Computed values

Crystal; System; Theory; Remark; E_form per atom (vs. bulk metal) [eV]; Energy released per atom on forming the adsorbed cluster from free gas-phase atoms (positive if exothermic) [eV]
cluster of 5 Rh atoms on Si(111) with each top Si atom bonded to one CH₃; lowest form found, unreacted with the surface; GGA-PBEsol; "the same calculation in r2SCAN+rVV10 missed its lab check; may include a change of the surface itself"; 2.69; 3.98
clean Ti-terminated TiN(111) surface with an adsorbed Al_3 cluster; lowest form found, unreacted with the surface; RPBE; "the same calculation in r2SCAN+rVV10 missed its lab check; the slab's magnetism may be an artefact"; -0.46; 3.62